Simulation summary

| Formula | Space group | System | Functional | Remark | Result |
|---|---|---|---|---|---|
| orthorhombic TiMo2RuC2 | No. 44 | - | LAK | - | DOS within ~0.4 eV of EF 0.497 states/eV per atom |
| monoclinic Fe2CuPtNi4 | No. 10 | 1/1 superlattice | PBE | - | DOS within ~0.4 eV of EF 1.078 states/eV per atom; degree of spin polarisation around EF -61.73 %; maximum spin magnetic moment on a single atom 2.827 μ_B |
| monoclinic Ta2Zr2Si3Ge | No. 6 | - | PBEsol | - | DOS within ~0.4 eV of EF 0.462 states/eV per atom |
| WSiC2 | P63mc | - | PBE+SOC | - | DOS within ~0.4 eV of EF 0.384 states/eV per atom |
| tetragonal SrCaCo2O4 | No. 123 | 2/2 superlattice | WC | - | DOS within ~0.4 eV of EF 0.644 states/eV per atom; degree of spin polarisation around EF -74.22 %; maximum spin magnetic moment on a single atom 1.821 μ_B |
| CrNF | Cmmm | - | PBEsol+U | - | DOS within ~0.4 eV of EF 0.232 states/eV per atom; degree of spin polarisation around EF 99.82 %; maximum spin magnetic moment on a single atom 2.788 μ_B |
| tetragonal tungsten disilicide | - | - | r2SCAN | - | DOS within ~0.4 eV of EF 0.101 states/eV per atom |
| rhombohedral Pb2ZrRuO6 | No. 160 | - | PBEsol | - | DOS within ~0.4 eV of EF 0.315 states/eV per atom; degree of spin polarisation around EF -60.41 %; maximum spin magnetic moment on a single atom 1.061 μ_B |
| rhombohedral PdBrCl | No. 166 | 2/2 superlattice | vdW-DF-cx | doubtful | DOS within ~0.4 eV of EF 1.377 states/eV per atom |
| orthorhombic PtNiSi2 | No. 31 | - | r2SCAN | doubtful: the average over energy may be far from the value at the Fermi level itself, and can even change the other way | DOS within ~0.4 eV of EF 0.272 states/eV per atom |
| TaVCN | Pmm2 | 2 + 2 superlattice | PBEsol | - | DOS within ~0.4 eV of EF 0.580 states/eV per atom |
| monoclinic PtPdTe2SeS | No. 6 | 2/2 superlattice | PBE+D3(BJ) | - | DOS within ~0.4 eV of EF 0.363 states/eV per atom |